Simulation summary

Formula, Symmetry, Case, Theory, Remark, Result
the reaction Al(C2H5)2* + ScI3* → Al(C2H5)2I* + ScI2* on Al/Sc-terminated Al3Sc(111), -, -, rev-vdW-DF2, "this method missed its lab check; a lower path, on which other bonds change too, may exist", energy barrier measured from the isolated adsorbed reactants 1.21 eV
H interstitial in amorphous In-Zn-O (In:Zn = 1:1), -, "electron chemical potential at the CBM, ½H₂ as the reservoir", DD-PBE0, a learned potential made the glass; not checked against measurements, "standard deviation over samples of the formation energy at the most stable site, charge +1 0.13 eV; σ(E_f) across samples (lowest-energy site, q = -1, only the hydride for q = -1) 0.21 eV"
a-In–Ga–Zn–O with cation ratio In:Ga:Zn = 1:1:2, -, "In atom (bonded to 6 O; 2.99 Å from the defect) at interstitial H (charge -1; as a hydroxyl; nearest metals Zn at 2.3 Å, Zn at 2.3 Å, Ga at 2.5 Å, Ga at 2.8 Å and In at 3.0 Å)", r²SCAN, "not checked against measurements; a learned potential made the glass; metals trap two of the electrons, and in HSE06 such forms are almost never as stable as charge +1; without the cell's charged background, about 0.2 eV higher per unit of positive charge; with the core hole its sign may differ", initial-state In 1s core-level binding energy shift relative to the In average in the defect-free film 0.03 eV; initial-state In 1s core-level shift (CLS) from the same atom's binding energy in the pristine structure -0.02 eV
aqueous [Au(C2O4)(H2O)2]⁺, -, "square planar, singlet, ligand bound by 2 carboxyl O; ligand, in any protonation state: oxalate", ωB97M-V/SMD//B3LYP-D4 with 12 explicit outer waters, -, total outer-water charge (IAO) 0.55 e
"methylated a-SiO₂ representing SiOCH, with surface densities of 2.8 nm⁻² for Si-CH₃ and 1.4 nm⁻² for OH", -, "tricarbonyl(trimethylenemethane)ruthenium adsorbed on a full inhibitor layer of benzoic acid (bound by PhCOOH + OH* → C7H5O2* + H2O; 0.7 per nm²), supercell area of 1.45 nm²", optB88-vdW//r2SCAN+rVV10, not checked against measurements; one patch of a glass that a learned potential made; the slab may have a lower form, non-dissociative adsorption energy (negative if bound) -0.80 eV
gas-phase reaction SiMeCl3 → SiCl3 + Me, -, -, a collision-limit estimate on r2SCAN-D4//PBE0-D3(BJ), not checked against measurements, upper limit of log10 k∞ (k∞ in s⁻¹) at 200 °C -21.2; upper limit of log10 k∞ (k∞ in s⁻¹) at 300 °C -14.3; upper limit of log10 k∞ (k∞ in s⁻¹) at 400 °C -9.4
non-crystalline InGaZnO₄, -, "In atom (bonded to 6 O at 2.12 to 2.30 Å), undefected host, quenched structure no. 2", r2SCAN with semicore states, "such values missed their lab check, which had only other elements; a learned potential made the glass", quadrupole coupling constant C_Q of ¹¹⁵In 123 MHz
α-Al₂O₃, R3̄c, W on the Al site (W(Al)), r2SCAN with HSE06 band edges, "spin-orbit coupling matters here, and is left out; less sure for a partly filled d or f shell; the host's gap may be too narrow", (-1/-2) double acceptor level above the valence band 7.78 eV; (-1/-2) double acceptor level below the conduction band 0.33 eV
monoclinic HfO2(010) between TiN(001) electrodes, -, Ti atom (bonded to 1 O at 2.07 Å and 5 N at 2.08 to 2.14 Å; bonded to the added O; in the electrode's outer plane) at interstitial O (2.1 Å into the monoclinic HfO2(010) from the electrode's outer plane) in a stack, PBEsol ΔSCF on r2SCAN geometries, "atoms' shifts narrowly missed their lab check; one small model of the interface; the stack has a lower, rebuilt form; includes a wider rearrangement of the stack; atoms move off their sites", ΔEB(Ti 2p) relative to the same atom in the defect-free system 0.19 eV; Ti 2p initial-state shift referenced to the same atom without the defect 0.20 eV; final-state term of ΔEB(Ti 2p) relative to the same atom in the defect-free model -0.01 eV
a-In–Ga–Zn–O with cation ratio In:Ga:Zn = 3:2:1, -, "O atom (bonded to 2 In, 1 Ga and 1 Zn; to 1 In, 1 Ga and 1 Zn without the defect; 3.71 Å from the defect) at an O vacancy (charge 0; the missing O was bonded to 2 In and 1 Zn; nearest metals In at 1.6 Å, In at 2.3 Å, Ga at 2.8 Å, Zn at 2.9 Å and Ga at 3.4 Å)", HSE06 on r2SCAN geometries, such values missed their lab check; a learned potential made the glass, C_Q(¹⁷O) 3.92 MHz
anatase TiO2, I41/amd, "Cu on Ti's site, charge -2, spin 1/2, about C2v symmetry, nucleus: Ti with 6 O at 1.85 to 2.01 Å, 3.72 Å from the atom with the most spin, mean of 2 alike", r2SCAN on HSE06 geometries, hardly checked against measurements for such a metal; in a test radical the isotropic part was over 25% off the all-electron value, "⁴⁷Ti Fermi contact term a_iso -1.23 MHz; titanium-47 axial hyperfine parameter b, defined by A∥ = a + 2b -0.37 MHz"
transition state in the aqueous oxidation of the Ge-Ge bond of GeH2(GeH3)-GeH3 (a cluster model of germanium) by H2O2 with HF, -, "3 further explicit waters, etchant at 1 mol/L, its parts already together, one-step oxidation; at this point: 2 Ge-O bonds form, Ge-Ge breaks, O-O breaks and H transfer", ωB97M-V/SMD//B3LYP-D4, "probably too high, as this functional overestimates saddles with a long O-O bond", WBI of the Ge–Ge bond to the leaving group 0.71; IAO-derived charge of the germanium center 0.21 e; IAO charge on the leaving Ge 0.40 e; WBI of the forming Ge–O bond 0.19
bare Rh(100), -, "removal of one surface atom as Rh(g), 1.15 nm² cell", rev-vdW-DF2//r2SCAN+rVV10, not checked against measurements; an upper bound, "energy required for removal at the least strongly held site found, any ligands being taken from the surface 6.83 eV"
reaction FeO(OH)(g) → Fe(OH)(g) + O(g), -, -, r2SCAN-D4//ωB97X-D3(BJ), not checked against measurements; a ground state's spin is unsure, dissociation energy at 0 K 4.99 eV
gaseous SiF2(OtBu), -, name: (tert-butoxo)difluorosilicon, PBE0-D3(BJ)//ωB97X-D3(BJ), not checked against measurements, VIE 9.00 eV; adiabatic IP 7.53 eV; vertical electron affinity EA_v 0.93 eV; EA (adiabatic) 1.83 eV; anion vertical electron detachment energy (VEDE) 2.76 eV
reaction Co(tmeda)* → Co(CH3N(CH2)CH2CH2N(CH3)CH3)* + H* on Al/Co-terminated CoAl(110), -, tmeda: tetramethylethylenediamine, harmonic transition-state theory on rev-vdW-DF2, this method missed its lab check on barriers; the program warned about an electronic state, log10(kf/s⁻¹) at 200 °C 4.5; log10(kf/s⁻¹) at 300 °C 5.9; log10(kf/s⁻¹) at 400 °C 6.9; base-10 logarithm of the per-site reverse rate constant in s⁻¹ at 300 °C and unit coverages 4.7
"indium gallium oxide (amorphous, 3 In per 1 Ga)", -, "O atom (bonded to 3 In at 2.07 to 2.11 Å), undefected host, quenched structure no. 4", r2SCAN with semicore states, such values missed their lab check; a learned potential made the glass, C_Q(¹⁷O) 5.36 MHz
oxygen vacancy in amorphous In–Zn–O (In:Zn = 5:1), -, "structure 2, 174 atoms per cell, EF = EC, μ = ½E(O₂)", HISS, a learned potential made the glass; not checked against measurements, formation energy at the most stable site in charge state +2 2.47 eV; formation energy at the most stable site in charge state 0 2.34 eV
wurtzite-type ZnO with beryllium substituted on 8.33% of the cation sites, -, "fully relaxed, one Zn₄₄Be₄O₄₈ SQS, uniform switching through the layered hexagonal (P6_3/mmc) structure", PBEsol, the same calculation in r2SCAN+rVV10 missed its lab check; real films switch at far lower fields, "Ec (intrinsic, max. path slope, forward) 22.4 MV/cm; intrinsic coercive field from the maximum slope of the switching path, backward 22.2 MV/cm"
Hf(OMe)4 adsorbed on bare W(110), -, "molecular adsorption, coverage 0.88 nm⁻²", r2SCAN+rVV10, -, "total Bader charge summed over the adsorbate atoms, net of nuclear charge -0.48 e; Φ(with adsorbate) − Φ(without adsorbate) -1.31 eV"
electron-attachment-induced fragmentation of vapor-phase YI₂(OH) into YI(OH)⁻ and neutral I, -, -, r2SCAN-D4//ωB97X-D3(BJ), not checked against measurements, thermochemical threshold at 0 K 2.98 eV
neutral As atom interacting with a neutral Ag atom in vacuum, -, minimum-energy electronic state among those found, scalar-relativistic r2SCAN, -, highest occupied one-electron energy level at an internuclear separation of 0.8 Å -6.87 eV; highest occupied one-electron energy level at an internuclear separation of 0.9 Å -6.11 eV; highest occupied one-electron energy level at an internuclear separation of 1 Å -5.27 eV; highest occupied one-electron energy level at an internuclear separation of 1.1 Å -4.96 eV; highest occupied one-electron energy level at an internuclear separation of 1.2 Å -5.25 eV; highest occupied one-electron energy level at an internuclear separation of 1.3 Å -5.43 eV
Al substitution for Si at the (110) TB in MnP-type NiSi, -, area per solute atom of 0.68 nm², r²SCAN, not checked against measurements; the fracture surfaces are metastable, "change in ideal work of separation per segregant atom, Rice-Wang thermodynamic model, segregant at its most favourable site on either fracture surface (negative if embrittling) 0.36 eV; Δ(2γ_int), solute at its most stable site on either fracture surface 0.08 J/m²; E(solute at its most stable site on either fracture surface) − E(solute substituted in bulk NiSi) 0.03 eV"
rutile SnO2, P42/mnm, "C on O's site, in its lowest form at each charge", r²SCAN, the supercell may bias an open shell's anisotropy; not checked against measurements, "dE_f/dε_∥ ((001) biaxial strain, tension positive, charge state -1, EF = E_VBM) -123 meV/%; dE^f/dε under [100] uniaxial tension, charge state -1, EF = EV -25 meV/%"
an isolated pair of neutral Ge and Sb atoms, -, lowest electronic state found, scalar-relativistic r2SCAN, -, highest occupied one-electron energy level at an internuclear separation of 2.2 Å -5.79 eV
clean Si(100)-p(2×2) surface with asymmetric dimers, -, "intact adsorbed MgCp2, coverage 0.85 × 10¹⁴ cm⁻²", r2SCAN on r2SCAN+rVV10 geometries, "partly dissociated, with a bond stretched by over 18%", change in the vacuum energy level from the adsorbate-free to the adsorbate-covered surface -1.36 eV
4H-SiC, -, "B on the C site paired with F on the C site (B(C)–F(C)), 4H polytype, charge +2, Cs symmetry, atom: the defect's B, with 4 Si as neighbours", r²SCAN, -, largest eigenvalue of the on-site force-constant matrix (all other atoms held fixed) 32.2 eV/Å²; on-site force constant along the intermediate principal axis (all other atoms fixed) 27.9 eV/Å²; self-force constant along the softest principal axis with the rest of the lattice frozen 18.7 eV/Å²
unsupported 5-cation-layer ZrO₂ (111) slab cleaved from the monoclinic P21/c phase, -, bare slab subjected to a biaxial strain of -1.5%, r2SCAN on r2SCAN+rVV10 geometries, not checked against measurements, "surface energy (mean of both faces, relative to the equally strained crystal) 1.28 J/m²; energy relative to the unstrained bulk monoclinic (P21/c) phase 406.7 meV per cation; energy of the bulk counterpart under the same strain above the strain-free bulk P21/c phase 22.4 meV per cation; absolute difference in E_vac between the top and bottom surfaces 0.00 eV"
Hf₀.₅Zr₀.₅O₂ (Pca2₁) doped with Ti at 18.8% of the cation sublattice, -, "zero external stress, single Hf₁₃Zr₁₃Ti₆O₆₄ SQS cell, concerted ferroelectric switching by O migration across the cation layers via Pbcm", r²SCAN, the same calculation in r2SCAN+rVV10 missed its lab check; real films switch at far lower fields, "Ec (intrinsic, max. path slope, forward) 12.9 MV/cm; intrinsic coercive field from the maximum slope of the switching path, backward 13.4 MV/cm"
organosilicate glass (SiCOH) with one methyl group to each Si (modelled as Si22C22O33H66), -, "reaction Si-O + NH3 → Si-NH2 + H-O of one molecule with one Si-O bond, at one 1.63 Å bond picked as typical, with the attacked Si bonded to 3 O and 1 C, and the leaving O to 2 Si at an angle of 133° to the bond, in the product", r2SCAN+rVV10, the glass is a bond-switching model, net charge on the attacked Si by Bader partitioning 3.12 e; q_Bader(leaving O) -1.47 e; QTAIM charge of the molecule's N atom -1.64 e; atoms-in-molecules (AIM) net charge of the transferred hydrogen 0.64 e
gas-phase DI channel e⁻ + HfH₄ → 2e⁻ + HfH₃⁺ + H, -, -, B2GP-PLYP-D3(BJ)//ωB97X-D3(BJ), not checked against measurements, thermochemical threshold at 0 K 10.62 eV
substitutional N at the O site in a-InGaZnO with In:Ga:Zn = 2:1:3, -, "O site originally coordinated by four In atoms at 2.19, 2.22, 2.23 and 2.25 Å", r²SCAN, "a learned potential made the glass; not checked against measurements, and a related check on crystals missed; a single hole may be bound too weakly; one site in one model; includes a lasting rearrangement of the glass", (+1/0) donor level below the conduction band 0.72 eV; (0/-1) acceptor level below the conduction band 0.39 eV; (+1/0) donor level above the valence band 0.56 eV; (0/-1) acceptor level above the valence band 0.89 eV